{"compound": "rhombohedral Hf₅S₈", "space_group": "R-3m, rhombohedral", "system": "substitutional N impurity at the S site (3-fold site), 1 in 16", "method": "vdW-DF-C09", "remark": "doubtful: it includes the strain energy of another functional's geometry", "ΔE_sub [eV]": 0.3}
{"compound": "tetragonal Ga₅As₄Sb", "space_group": "I-4, tetragonal", "system": "substitutional Cd impurity at the Ga site (next to 4 As), 1 in 20", "method": "r2SCAN+rVV10", "remark": "doubtful: it includes the strain energy of another functional's geometry", "ΔE_sub [eV]": 1.0}
{"compound": "hexagonal Y₅Sn₃", "space_group": "P6₃/mcm, hexagonal", "system": "substitutional Lu impurity at the Y site (15-fold site), 1 in 20", "method": "HSE06", "remark": "doubtful: it includes the strain energy of another functional's geometry", "ΔE_sub [eV]": 0.2}
{"compound": "monoclinic Sr₂Zn₂As₃", "space_group": "C2/m, monoclinic", "system": "substitutional Hg impurity at the Zn site (site 1 of 2), 1 in 12", "method": "HSE06", "ΔE_sub [eV]": 0.7}
{"compound": "hexagonal Fe₂Ge", "space_group": "P-62m, hexagonal", "system": "substitutional Cr impurity at the Fe site (12-fold site), 1 in 18", "method": "PET-OMat-S (machine-learned potential)", "ΔE_sub [eV]": 0.4}
{"compound": "hexagonal ScAgGe", "space_group": "P-6m2, hexagonal", "system": "substitutional Ga impurity at the Ge site, 1 in 12", "method": "r2SCAN+SOC", "remark": "doubtful: it includes the strain energy of another functional's geometry", "ΔE_sub [eV]": -0.1}
{"compound": "cubic Ba₂NiBiO₆", "space_group": "Fm-3m, cubic", "system": "substitutional Mn impurity at the Ni site, 1 in 4", "method": "HSE06", "remark": "doubtful: it includes the strain energy of another functional's geometry", "ΔE_sub [eV]": -4.2}
{"compound": "tetragonal AgCu₆", "space_group": "I4/mmm, tetragonal", "system": "substitutional Li impurity at the Ag site, 1 in 5", "method": "HSE06", "ΔE_sub [eV]": -0.7}
{"compound": "triclinic SnGe₅SeTe₅", "space_group": "P1, triclinic", "system": "substitutional Ga impurity at the Sn site, 1 in 4", "method": "PET-MAD-S 1.6 (machine-learned potential)", "ΔE_sub [eV]": 0.1}
{"compound": "tetragonal RhAl₃", "space_group": "P4₂/mnm, tetragonal", "system": "substitutional Ge impurity at the Al site (2-fold site), 1 in 24", "method": "r2SCAN+rVV10", "remark": "doubtful", "ΔE_sub [eV]": 1.0}
{"compound": "trigonal Mo₂CrRuN₄", "space_group": "P-3m1, trigonal", "system": "substitutional Cl impurity at the N site (next to 3 Mo and 3 Ru), 1 in 16", "method": "r2SCAN", "ΔE_sub [eV]": 0.5}
{"compound": "La3Sc2Ge3", "space_group": "P63/mcm", "system": "Lu substituting for Sc, 1 in 8", "method": "MS-B86bl", "remark": "doubtful: it includes the strain energy of another functional's geometry", "ΔE_sub [eV]": 0.0}
{"compound": "cubic Na₁₀SrSn₁₂", "space_group": "I-43m, cubic", "system": "substitutional In impurity at the Sn site, 1 in 24", "method": "PET-MAD-S 1.6 (machine-learned potential)", "ΔE_sub [eV]": 0.3}
{"compound": "orthorhombic Cd₃Se₂Te", "space_group": "Imm2, orthorhombic", "system": "substitutional P impurity at the Se site, 1 in 10", "method": "MACE-MPA-0+D3(BJ) (machine-learned potential)", "ΔE_sub [eV]": 1.2}
{"compound": "alpha-bismuth", "system": "Cd on a lattice site, 1 in 32", "method": "r2SCAN+SOC", "remark": "doubtful: it includes the strain energy of another functional's geometry", "ΔE_sub [eV]": 0.8}
{"compound": "tetragonal HfAuAg", "space_group": "P4/nmm, tetragonal", "system": "substitutional Ga impurity at the Au site, 1 in 8", "method": "HSE06", "ΔE_sub [eV]": 0.5}
{"compound": "Ta2NbWSe8", "space_group": "Pmm2", "system": "N substituting for Se (next to 1 Ta and 2 W), 1 in 16", "method": "r2SCAN", "remark": "doubtful: it includes the strain energy of another functional's geometry", "ΔE_sub [eV]": 1.0}
{"compound": "chalcopyrite cadmium tin arsenide", "system": "substitutional S impurity at the As site, 1 in 20", "method": "PBEsol", "remark": "doubtful", "ΔE_sub [eV]": -0.4}
{"compound": "monoclinic Ge₄SeTe₃", "space_group": "Pm, monoclinic", "system": "substitutional Br impurity at the Se site, 1 in 4", "method": "HSE06", "remark": "doubtful: it includes the strain energy of another functional's geometry", "ΔE_sub [eV]": 0.9}
{"compound": "tetragonal ZrIrRhIn", "space_group": "I-4m2, tetragonal", "system": "substitutional Ni impurity at the Ir site, 1 in 8", "method": "PBEsol", "ΔE_sub [eV]": 0.7}
{"compound": "davemaoite (calcium metasilicate)", "space_group": "Pm-3m, cubic", "system": "substitutional Ti impurity at the Ca site, 1 in 8", "method": "r2SCAN", "ΔE_sub [eV]": 3.8}
{"compound": "monoclinic Hf₂Ti₂S₅Se₃", "space_group": "Pm, monoclinic", "system": "substitutional Bi impurity at the Se site (site 1 of 3), 1 in 6", "method": "r2SCAN", "remark": "doubtful: it includes the strain energy of another functional's geometry", "ΔE_sub [eV]": 2.6}
{"compound": "ZrTiSnS₆", "system": "substitutional Sb impurity at the S site (site 1 of 2) in a sheet, 1 in 24", "method": "PBEsol", "ΔE_sub [eV]": 1.4}
{"compound": "tetragonal SrCuO₂", "system": "substitutional Au impurity at the Cu site, 1 in 8", "method": "mBEEF", "remark": "doubtful: it includes the strain energy of another functional's geometry", "ΔE_sub [eV]": 1.1}
{"compound": "hexagonal Nb₅BSi₃", "space_group": "P6₃/mcm, hexagonal", "system": "substitutional Ga impurity at the B site, 1 in 4", "method": "r2SCAN", "ΔE_sub [eV]": 2.0}
{"compound": "rhombohedral SrAu₂Cu", "space_group": "R-3m, rhombohedral", "system": "substitutional Ag impurity at the Cu site, 1 in 8", "method": "r2SCAN", "ΔE_sub [eV]": 0.0}
{"compound": "monoclinic In₄Ga₂Te₃Se₃", "space_group": "Cm, monoclinic", "system": "substitutional Sb impurity at the Te site (next to 2 Ga and 1 In), 1 in 9", "method": "optB88-vdW", "remark": "doubtful: it includes the strain energy of another functional's geometry", "ΔE_sub [eV]": 1.3}
{"compound": "monoclinic indium niobate (InNbO₄)", "space_group": "C2/m, monoclinic", "system": "substitutional Cd impurity at the In site, 1 in 6", "method": "r2SCAN+rVV10", "remark": "doubtful: it includes the strain energy of another functional's geometry", "ΔE_sub [eV]": 3.5}
{"compound": "monoclinic Ge₂S₃Se", "space_group": "Cm, monoclinic", "system": "substitutional I impurity at the Se site, 1 in 6", "method": "r2SCAN+D3(BJ)", "ΔE_sub [eV]": 0.8}
{"compound": "La2CoAl8", "space_group": "Cmmm", "system": "Hg substituting for Al (site 3 of 3), 1 in 24", "method": "HSE06", "ΔE_sub [eV]": 0.7}
{"compound": "TiAl7", "space_group": "P2/m", "system": "Ta substituting for Ti, 1 in 4", "method": "r2SCAN", "ΔE_sub [eV]": 0.4}
{"compound": "keatite (silica)", "space_group": "P4₃2₁2, tetragonal", "system": "substitutional Cr impurity at the Si site (site 1 of 2), 1 in 12", "method": "TM", "remark": "doubtful: it includes the strain energy of another functional's geometry", "ΔE_sub [eV]": 4.1}